When AgSn2 (space group P6/mmm) is calculated with RPBE+D3, the average DOS within approximately ±0.2 eV of the Fermi level is 0.425 states/eV per atom.
We ran revPBE on copper and found that its average DOS within approximately ±0.2 eV of the Fermi level is 0.299 states/eV per atom, its mean Fermi speed is 11.19 10⁵ m/s, its VRH shear modulus G is 52.45 GPa, its VRH-averaged elastic modulus E is 139.3 GPa, its C11 is 169.6 GPa and its C12 is 117.3 GPa. As measured, Cu (Fm-3m) has a shear modulus of 48 GPa (bulk), a Young's modulus of 129.8 GPa (fcc), a C11 of 168.4 GPa (fcc) and a C12 of 121.4 GPa (cubic, single crystal, 298 K).
We ran RPBE on PbSi4C5 (space group P3m1) and found that its electron effective mass is 0.52 m_0.
When a nanosheet of Sn2GeMgO4 is calculated with GGA-PBEsol (remark: doubtful), the electron affinity χ is 2.1 eV.
When fluorite cadmium fluoride (space group Fm-3m) is calculated with r²SCAN, the heat of formation is -2.5 eV atom⁻¹. Experiment gives it a formation enthalpy of -164.9 kcal/mol, or -2.384 eV/atom (298 K).
When MgZn5O6 (space group R3) (+2% equibiaxial strain in (0001), other strain components zero) is calculated with GGA-PBE, the reciprocal of the direction-averaged inverse hole effective mass is 0.594 m_0.
We ran GGA-PBE on Sr4HgCdGe2 (space group R-3m) ((11-20) plane strained biaxially by -2%) and found that its mean atomic volume is 30 Å³ per atom.
We ran MEAM (force field) on Fe5Co2Ni3 (space group P2/m) and found that its softest optical mode frequency at q = 0 (negative if unstable) is 37.75 cm⁻¹.
We ran PBE0@PBE on A-type yttrium oxide and found that its calculated electronic band gap is 6.7 eV. Measurements on Y2O3 (Ia-3) find a band gap of 5.6 eV (approximate value).
We ran AM05 on Ga2CS (space group R3m) and found that its calculated electronic band gap is 0.9 eV.
When CaHfO2 (space group R3m) is calculated with MACE-MPA-0 (machine-learned potential), the mean atomic volume is 17 Å³ per atom.
When NbTaRuCo5 (space group Pmm2) is calculated with GGA-PBEsol, the average DOS within approximately ±0.2 eV of the Fermi level is 1.005 states/eV per atom.
We ran PBE0@PBE on calcium stannate (space group Amm2) and found that its calculated minimum direct band gap is 5.007 eV.
When ZrCd (space group P4/nmm) is calculated with MACE-MPA-0 (machine-learned potential), the heat of formation is -0.1 eV atom⁻¹.
We ran HSE06@PBE on a nanosheet of SrBiO2F and found that its ionisation energy is 5.3 eV.
When HfWZr2S8 (space group C2/m) is calculated with GFN1-xTB (tight binding), the mean atomic volume is 23 Å³ per atom.